[HSEsol] Mn2Fe4MgZnN2 in I4/mmm: density of states within about 0.4 eV of the Fermi level = 0.239 states/eV per atom, spin polarisation near the Fermi level = -54.51 %, largest spin moment on one atom = 3.443 μB
[HSE06] B4Mn2Ta in Immm, substitutional gallium on the boron site (Ga(B)) (3-fold site), 1/20 substitution: density of states within about 0.4 eV of the Fermi level = 0.207 states/eV per atom, spin polarisation near the Fermi level = 6.17 %, net spin moment of the cell = 26.54 μB, largest spin moment on one atom = 2.908 μB
[LDA] BiNbTi6 in Amm2: density of states within about 0.4 eV of the Fermi level = 1.301 states/eV per atom
[r²SCAN+D3(BJ)] MoS3Se7Ta4 in Cm: density of states within about 0.4 eV of the Fermi level = 0.522 states/eV per atom
[HSE06] Ca2In3Rh in R-3m, neutral calcium antisite on the rhodium site (Ca(Rh)), 24-site supercell: density of states within about 0.4 eV of the Fermi level = 0.397 states/eV per atom
[OFR2] C15 Cr2Ta, substitutional molybdenum on the tantalum site (Mo(Ta)), 12.5% Mo doping: density of states within about 0.4 eV of the Fermi level = 1.075 states/eV per atom
[r2SCAN] Au6CaZn6 in C2/m, substitutional gallium on the zinc site (Ga(Zn)) (site 2 of 2), 1/12 substitution: density of states within about 0.4 eV of the Fermi level = 0.273 states/eV per atom
[mBEEF] luzonite AsCu3S4: density of states within about 0.4 eV of the Fermi level = 0.178 states/eV per atom
[PBEsol] In2PSb in P3m1, substitutional silicon on the phosphorus site (Si(P)), 1/9 substitution: density of states within about 0.4 eV of the Fermi level = 0.137 states/eV per atom
[HSE06] CoCuO3 in R-3, neutral vacancy on the cobalt sublattice (V(Co)), 40-site supercell: density of states within about 0.4 eV of the Fermi level = 0.003 states/eV per atom, net spin moment of the cell = 15 μB, largest spin moment on one atom = 1.057 μB
[HISS] Al2Y3Zn9 in C2/m: density of states within about 0.4 eV of the Fermi level = 0.349 states/eV per atom
[BEEF-vdW] Ge3Pt6Si in C2/m, neutral germanium antisite on the platinum site (Ge(Pt)) (next to 3 Ge, 5 Pt and 2 Si), 30-site supercell: density of states within about 0.4 eV of the Fermi level = 0.345 states/eV per atom